{"formula": "barium aluminum germanide BaAlGe", "sg": "P6̄m2, #187", "case": "under biaxial strain of +1.5% in the (0001) plane", "xc": "GGA-PBEsol", "remark": "without LO-TO splitting", "maximum zone-center phonon frequency (no LO-TO splitting) [1/cm]": 322}
{"formula": "nickel lead carbide NiPbC", "sg": "F4̄3m, #216", "xc": "r²SCAN", "remark": "without LO-TO splitting", "maximum zone-center phonon frequency (no LO-TO splitting) [1/cm]": 206}